Simulation summary

PtSi/BeTe(001) was studied in r2SCAN meta-GGA, where its interfacial energy per unit area (γ$_{int}$) equals 0.995 J m⁻².
Within r2SCAN meta-GGA, Na/SiGe(110) is found to have an interfacial energy per unit area (γ$_{int}$) of 0.270 J m⁻².
Tl/Si(111) was studied in r2SCAN meta-GGA, where its interfacial energy per unit area (γ$_{int}$) equals 0.767 J m⁻².
Pd$_2$Ge/InAs(001) was studied in r2SCAN meta-GGA, where its interfacial energy per unit area (γ$_{int}$) equals 0.755 J m⁻².
Ta/BP(110) was studied in r2SCAN meta-GGA, where its interfacial energy per unit area (γ$_{int}$) equals 0.556 J m⁻².
Ag on Ga2AsSb(001) was studied in r2SCAN meta-GGA, where its interfacial energy per unit area (γ$_{int}$) equals 0.645 J m⁻².
VGe$_2$/Ge(111) was studied in r2SCAN meta-GGA, where its interfacial energy per unit area (γ$_{int}$) equals 1.34 J m⁻².
Within r2SCAN meta-GGA, Rh/AlGaSb$_2$(110) is found to have an interfacial energy per unit area (γ$_{int}$) of -0.900 J m⁻².
Pt$_2$Ge/In$_2$AsP(001) was studied in r2SCAN meta-GGA, where its interfacial energy per unit area (γ$_{int}$) equals 0.134 J m⁻².
Dy/GaAs(001) was studied in r2SCAN meta-GGA, where its interfacial energy per unit area (γ$_{int}$) equals -3.62 J m⁻².
VSi$_2$/GaP(001) was studied in r2SCAN meta-GGA, where its interfacial energy per unit area (γ$_{int}$) equals 1.69 J m⁻².
ErSi/ZnSe(110) was studied in r2SCAN meta-GGA, where its interfacial energy per unit area (γ$_{int}$) equals -1.11 J m⁻².
Within r2SCAN meta-GGA, Lu on InGaP2(110) is found to have an interfacial energy per unit area (γ$_{int}$) of -3.17 J m⁻².
Within r2SCAN meta-GGA, HfC/BeTe(001) is found to have an interfacial energy per unit area (γ$_{int}$) of 0.882 J m⁻².
Within r2SCAN meta-GGA, NiSi2 on BeTe(110) is found to have an interfacial energy per unit area (γ$_{int}$) of 1.07 J m⁻².
Within r2SCAN meta-GGA, Au/InGaAs$_2$(110) is found to have an interfacial energy per unit area (γ$_{int}$) of 0.526 J m⁻².
CoSi$_2$/BAs(001) was studied in r2SCAN meta-GGA, where its interfacial energy per unit area (γ$_{int}$) equals 1.62 J m⁻².
TaSi$_2$/ZnS(001) was studied in r2SCAN meta-GGA, where its interfacial energy per unit area (γ$_{int}$) equals 1.41 J m⁻².
Within r2SCAN meta-GGA, NbB$_2$/GaAs(110) is found to have an interfacial energy per unit area (γ$_{int}$) of 1.20 J m⁻².
Within r2SCAN meta-GGA, Lu/SiGe(110) is found to have an interfacial energy per unit area (γ$_{int}$) of -2.49 J m⁻².
Within r2SCAN meta-GGA, Y$_5$Si$_3$/Ge(111) is found to have an interfacial energy per unit area (γ$_{int}$) of -0.441 J m⁻².
LaSi$_2$/Ge(001) was studied in r2SCAN meta-GGA, where its interfacial energy per unit area (γ$_{int}$) equals 0.00144 J m⁻².
Within r2SCAN meta-GGA, C$_{49}$-TiSi$_2$/SiGe(110) is found to have an interfacial energy per unit area (γ$_{int}$) of 1.32 J m⁻².
Lu/In$_2$AsP(001) was studied in r2SCAN meta-GGA, where its interfacial energy per unit area (γ$_{int}$) equals -2.71 J m⁻².
PtSi on AlGaSb2(001) was studied in r2SCAN meta-GGA, where its interfacial energy per unit area (γ$_{int}$) equals 0.369 J m⁻².
TiSi on GaSb(001) was studied in r2SCAN meta-GGA, where its interfacial energy per unit area (γ$_{int}$) equals 1.16 J m⁻².
VSi$_2$/Ge(001) was studied in r2SCAN meta-GGA, where its interfacial energy per unit area (γ$_{int}$) equals 1.64 J m⁻².
V on CdTe(110) was studied in r2SCAN meta-GGA, where its interfacial energy per unit area (γ$_{int}$) equals 0.766 J m⁻².
Within r2SCAN meta-GGA, Cd/InAlAs$_2$(001) is found to have an interfacial energy per unit area (γ$_{int}$) of 0.557 J m⁻².
Within r2SCAN meta-GGA, Rh/Si(111) is found to have an interfacial energy per unit area (γ$_{int}$) of -5.01 J m⁻².
La on ZnSe(001) was studied in r2SCAN meta-GGA, where its interfacial energy per unit area (γ$_{int}$) equals -4.47 J m⁻².
ZrN on SiGe(001) was studied in r2SCAN meta-GGA, where its interfacial energy per unit area (γ$_{int}$) equals 1.59 J m⁻².